First-principles data

At the r²SCAN+rVV10//rev-vdW-DF2 level, CHNH* → CH* + NH* on Al/Sc-terminated Al3Sc(111) (remark: not checked against measurements) shows a reaction energy (each species adsorbed separately) of -0.95 eV.
At the ωB97M-V//ωB97X-D3(BJ) level, the gas-phase dissociative electron attachment e⁻ + Te(vinyl)2 → Te(vinyl) + C2H3⁻ (remark: not checked against measurements) shows a thermochemical threshold energy at 0 K of 1.87 eV.
According to rev-vdW-DF2, the surface reaction CH2NH_ads → CH2N_ads + H_ads on NiAl(110), Al/Ni termination has a N-H distance in the transition state (breaking bond) of 1.49 Å, a magnitude of the transition state's imaginary frequency (rigid slab) of 1056 cm-1, a net Bader charge on the adsorbate in the transition state of -0.86 e and a zero-point correction to the forward barrier of -0.18 eV.
According to RPBE//rev-vdW-DF2, CH3CH(CH3)OH on CO/Rh(111) at a precoverage of 9.9 CO/nm² (1.01 nm² cell) (remark: the same calculation in rev-vdW-DF2 missed its lab check on clean surfaces) has an adsorption energy (negative if bound) of 0.82 eV and a change in adsorption energy from the clean surface (positive if weaker) of 0.77 eV.
At the transition-state theory on rev-vdW-DF2//r²SCAN+rVV10 (no better than guessing on published processes) level, the initial uptake of tricarbonyl(trimethylenemethane)ruthenium after the inhibitor benzotriazole (100 Pa; a layer with a one-molecule gap in each cell wherever it stays) on bare TiN(100) vs. a-SiO2, σ(OH) = 4.1 nm⁻² (precursor at 10 Pa) (remark: this method missed its lab check on sticking probabilities; first steps on ideal surfaces, not a film's selectivity; one patch of a glass that a learned potential made; the reference surface relaxed to a lower form; the slab has a lower form; this approach missed its lab check on selectivity; uptake on SiO2 may be too low; uptake on TiN(100) is rough) shows a log10 of the uptake rate on TiN(100) over that on SiO2 (150 °C) of -27.1 and a log10 of the uptake rate on TiN(100) over that on SiO2 (250 °C) of -22.1.
At the r²SCAN ΔSCF on r²SCAN+rVV10 geometries level, an F atom (bonded to 3 Hf of the surface) of reacted WF6 (split into F5W (on Hf and O) and F (on Hf)) on bare monoclinic-phase HfO2 (-111) substrate (coverage 0.76 per nm²) (remark: not checked against measurements; other products may be lower) shows a core-level F 1s binding-energy shift (relative to F bonded to W in gaseous WF6) of -2.77 eV, an initial-state part of the F 1s shift (relative to F bonded to W in gaseous WF6) of -1.41 eV and a final-state (screening) part of the F 1s shift (relative to F bonded to W in gaseous WF6) of -1.36 eV.
According to LDA, orthorhombic antipolar Hf0.5Zr0.5O2 (space group No. 61, Pbca) containing silicon on 6.25% of its cation sites (clamped to the polar phase's (111) plane at +3% biaxial strain, in its own lowest orientation, one quasi-random Hf15Zr15Si2O64 cell) (remark: not checked against measurements) has an energy relative to the monoclinic film of 79.6 meV per formula unit.
According to r²SCAN+rVV10, Mg impurity replacing Zr at the 180° DW on (010) in the polar o-phase (Pca2_1) of ZrO2 (with the tetragonal pattern reversed and the polar layers in register, which is locally Pbca, charge -2, defect at (0, 0, 0) of the non-polar parent's cell, one defect per 54 Å² of wall, wall moving with oxygen crossing the cation plane) (remark: not checked against measurements; uncorrected for its images' field, which can attract the wall) has a barrier for the wall to step through the defect (easier direction) of 0.721 eV, a barrier for the wall to step through the defect (harder direction) of 0.771 eV, a highest overall climb for the wall to pass the defect (easier direction) of 0.739 eV and a highest overall climb for the wall to pass the defect (harder direction) of 0.771 eV.
At the RPBE at r²SCAN's lattice level, Sc on Si's site next to Si on C's site in 4H-SiC (P63mc) (4H polytype, charge 0, C3v symmetry, local vibrational mode: the only one, 2-fold degenerate, in a phonon gap) (remark: its lab check passed, but had no case like this) shows a harmonic wavenumber of 635 cm-1.
According to ωB97M-V//ωB97X-D3(BJ), dissociative electron ionisation of an isolated Ir(O2CH)2 molecule into Ir(O2CH)⁺, neutral O2CH and 2 outgoing electrons (remark: not checked against measurements) has a thermochemical threshold energy at 0 K of 13.09 eV.
At the r²SCAN level, Sb substituting for Nb at the (112) coherent twin boundary in Nb (niobium) (Im-3m, cubic) (after sliding sideways from the ideal structure) (remark: not checked against measurements; the reference site may not be converged) shows a segregation energy (on the site nearest the fault plane, negative if bound) of -0.060 eV.
At the ωB97X-D3(BJ) level, the formation of Ir(CH2CHCH2)(SiH3)2(CO)2 from Ir(CH2CHCH2)(CO)2 and Si2H6 by gas-phase oxidative addition shows a Si-Si distance (broken bond, in the product) of 3.02 Å, a Si-Si Mayer bond order (broken bond, in the product) of 0.20, a Ir-Si distance (shorter new bond in the product) of 2.39 Å, a Ir-Si Mayer bond order (shorter new bond in the product) of 0.72, a Ir-Si distance (longer new bond in the product) of 2.41 Å and a Ir-Si Mayer bond order (longer new bond in the product) of 0.73.
According to transition-state theory on r²SCAN+rVV10, the reaction Si-C + H2 → Si-H + H-C of one molecule with one Si-C bond in hydrogenated amorphous silicon carbonitride (SiCN:H) with 39% H (modelled as Si36N22C28H54) (at one 1.89 Å bond picked as typical, with the attacked Si bonded to 1 N and 3 C, and the leaving C to 4 Si at angles of 89°, 104° and 132° to the bond) (remark: not checked against measurements; the glass is a bond-switching model; no tunnelling or back reaction) has a log10 of the prefactor in s⁻¹ (including the zero-point term, 25 °C) of 12.5, a log10 of the rate constant in s⁻¹ (once the molecule is beside the bond, 400 °C) of -11.3, a log10 of the rate per bond in s⁻¹ (in equilibrium with the gas at 1 bar, 400 °C) of -17.9, a log10 of the prefactor in s⁻¹ (including the zero-point term, 400 °C) of 12.1, a log10 of the rate constant in s⁻¹ (once the molecule is beside the bond, 900 °C) of -1.5 and a log10 of the rate per bond in s⁻¹ (in equilibrium with the gas at 1 bar, 900 °C) of -7.4.
According to PBE0-D3(BJ), the gas-phase reaction InMe2(OtBu) → InMe2(OH) + Me2C=CH2 (remark: not checked against measurements) has a reaction enthalpy at 298 K of 63.3 kJ/mol and a reaction entropy at 298 K and 1 bar of 183 J/(mol K).
At the RPBE-D3//r²SCAN+rVV10 level, H2O on clean Si0.5Ge0.5(100)-p(2×2) with buckled dimers (coverage 0.82 per nm², intact) (remark: the same calculation in r2SCAN+rVV10 missed its lab check; one random arrangement of the alloy) shows an adsorption energy (negative if bound) of -0.53 eV.
At the optB88-vdW//r²SCAN+rVV10 level, the reaction SiH(NMe2)3 → Si(NMe2)3* + H* (SiH(NMe2)3 = tris(dimethylamino)silane) at a full inhibitor layer of (dimethylamino)trimethylsilane (bound by SiMe3(NMe2) → SiC5H14N* + ½ H2; 2.0 per nm²), less one molecule per cell, on clean W(110) surface (1.48 nm² cell) (remark: not checked against measurements) shows a reaction energy (from the separated reactants to the adsorbed products) of -2.78 eV.